Within r2SCAN, monoclinic CuRh7Ge8 (#6) is found to have a magnetic moment of 0.00 μB/atom. orthorhombic Hf3Li2N4 (#71) was studied in r2SCAN, where its magnetic moment equals 0.00 μB/atom. Within r2SCAN, a (10-10)-oriented surface of hexagonal MoP (#187) is found to have a surface energy of 2.29 J/m2. tetragonal Be2CdHgSe4 (#82) was studied in r2SCAN+rVV10, where its magnetic moment equals 0.00 μB/atom.